DFT results

According to BEEF-vdW, neutral antisite calcium on the barium sublattice in Au2Ca2Ba (#36) (30-atom cell, from the pure elements) (remark: doubtful: it includes the strain energy of another functional's geometry) has a formation energy of 0.13 eV.
At the HSE06 hybrid DFT level, the (010) surface of Mg2HgSe3 (Cc) (6.4 Å film) shows a surface energy of 0.35 J/m².
At the MS0 level, an arsenic-on-sulfur substitution in Zn4SSe2Te (#160) (1 in 4) (remark: doubtful) shows a net spin moment of the cell of 0.482 μB and a largest spin moment on one atom of 0.047 μB.
At the HSE06 hybrid DFT level, a neutral yttrium monovacancy in YSeF (#62) (24-atom cell, from the pure elements) (remark: doubtful: it includes the strain energy of another functional's geometry) shows a formation energy of 8.96 eV.